Computed values

At the one-shot HSE06 on r²SCAN+rVV10 orbitals and geometries level, a freestanding HfO2 membrane with (111) faces and 3 cation layers, derived from the cubic Fm-3m polymorph (bare, held to its symmetry) (remark: not checked against measurements; keeps its phase only while its symmetry is held; the k-mesh can miss a band edge) shows an ionisation energy (mean of both faces) of 7.94 eV, an electron affinity (mean of both faces) of 2.05 eV and a calculated band gap (counting any surface states) of 5.89 eV.

At the r²SCAN+rVV10 level, an unsupported 12-cation-layer (101) slab cleaved from ferroelectric o-ZrO2 (Pca21) (polar axis c, with 1 × (OH⁻ added on the positive face and H⁺ added on the negative face) per 37 Å² cell) (remark: the same calculation in HSE06 missed its lab check; sensitive to the arrangement of H; the k-mesh can miss a band edge) shows an ionisation energy (from the bulk band edge, polarization's positive face) of 6.23 eV and an ionisation energy (from the bulk band edge, polarization's negative face) of 6.02 eV.

According to r²SCAN+rVV10, a free-standing (111) film of 5 cation layers cut from polar orthorhombic (Pca21) Hf0.5Zr0.5O2 (polar axis c, Hf and Zr in alternate planes, with 2 × (OH⁻ added on the positive face and H⁺ added on the negative face) per 45 Å² cell) (remark: not checked against measurements; it may have no barrier to the lower form; sensitive to the arrangement of H; only metastable; the k-mesh can miss a band edge) has an ionisation energy (polarization's positive face) of 5.77 eV, an ionisation energy (polarization's negative face) of 5.49 eV, an electron affinity (polarization's positive face) of 1.57 eV, an electron affinity (polarization's negative face) of 1.30 eV and a calculated band gap (counting any surface states) of 4.20 eV.